Computed values

A magnesium dopant on a tin site ($\mathrm{Mg_{Sn}}$) (next to 4 Si) in ordered Si$_{0.5}$Ge$_{0.25}$Sn$_{0.25}$ in P1 (1-in-8 replacement) was studied in DFT-HSE06 (remark: doubtful), where its calculated gap between the highest occupied and lowest unoccupied levels equals 0.456 eV.